the molybdenum manganese carbide MoMn₄C₂ [C2/c] was studied in DFT-r2SCAN, where its mean atomic volume equals 11.2 Å^3/atom.
the titanium manganese silicide TiMnSi [P6̄2m] was studied in DFT-r2SCAN, where its mean atomic volume equals 14.3 Å^3/atom.
Within DFT-r2SCAN, the zirconium niobium oxide ZrNbO₄ [P1̄] is found to have a mean atomic volume of 11.4 Å^3/atom.
intermetallic HfFeCu₂ [R3m] was studied in DFT-r2SCAN, where its mean atomic volume equals 14.0 Å^3/atom.
Within r2SCAN+rVV10, Ta3Te5 [C2/m] is found to have a mean atomic volume of 25.7 Å^3/atom.
Within r2SCAN+rVV10, intermetallic AuIn₂Bi [P3̄m1] is found to have a mean atomic volume of 26.2 Å^3/atom.
Within r2SCAN+rVV10, Pd2SnBi2 [Pnnm] is found to have a mean atomic volume of 23.0 Å^3/atom.
the copper cobalt indium selenide CuCoIn₂Se₅ [P2₁/c] was studied in r2SCAN+rVV10, where its mean atomic volume equals 23.1 Å^3/atom.